DFT results

r2SCAN+rVV10 predicts that a tungsten interstitial in AlSb has a closest tungsten–aluminum distance, charge state +2 of 2.66 Å.